DFT results

- H in Pd with 100 ppm vacancies at 25 °C: PBE with harmonic transition-state theory and trapping log10 of the permeation coefficient in mol/(m·s·√Pa) -8.167
- deuterium in iridium containing 220 ppm ruthenium at 530 °C: PBE with harmonic transition-state theory and trapping log10 of the permeation coefficient in mol/(m·s·√Pa) -15.91
- H in Cu with 100 ppm of Ti impurities at 290 °C: PBE with harmonic transition-state theory and trapping log10 of the permeation coefficient in mol/(m·s·√Pa) -14.08